Calculated properties

When SnCoCl₄F₂ in P1̄, #2 is calculated with GGA-PBEsol, the mean Cl–neighbor distance (2 nearest neighbors) is 2.411 Å.